Simulation summary

| compound | functional | minimum interfacial distance [angstrom] | interfacial dipole [eV] |
|---|---|---|---|
| bcc Nb(110)/monoclinic LaVO4(010) junction | r2SCAN+rVV10 | 2.13 | 0.930 |
| Pmn21 WTe2(001) on Pnnm FeP2(010) | r2SCAN+rVV10 | 3.29 | -0.740 |